Calculated properties

[HSE06+D3(BJ)] C12H8AuN5O3 in C2: calculated E_g^dir = 2.416 eV, reciprocal of the direction-averaged inverse hole effective mass = 1.613 m₀